DFT results

[HSE06+D3] Al2CO5 (P-1): magnetic moment = 0.00 μB per atom